Calculated properties

rhombohedral CuFeSb (112̄0) (R3m, no. 160), 6.1 Å film
functional: SOGGA
remark: doubtful: the cells may differ in a second way, such as a distortion that only some of them made, so their differences needn't come from the stated change
WF: 4.58 eV